Computed values

[r²SCAN] Ti8CdCu3 (C2/m) (remark: doubtful: the cell and its end members may not have kept one structure): energy of mixing from Ti2Cu and Ti2Cd in the I4/mmm structure = 39.41 meV/atom